Formula	Space group	System	Theory	Remark	DOS near E_F (about ±0.4 eV) [states/eV per atom]
ScAu₄	C2/m, No. 12	-	HSE06	doubtful: the average over energy may be far from the value at the Fermi level itself, and can even change the other way	0.231
Hf5Zr3C8	P3m1	W substituting for Zr (site 2 of 3), 1 in 9	TASK	-	0.250
Zr3TiN4	P-1	neutral Ti vacancy, 32-atom cell	r²SCAN	-	0.306
Mg₇CuO₈	P4/mmm, No. 123	neutral V_Mg (site 3 of 4), 32-atom cell	GGA-PBEsol	doubtful: a missing or small moment may come from starting with too little spin, or none	0.231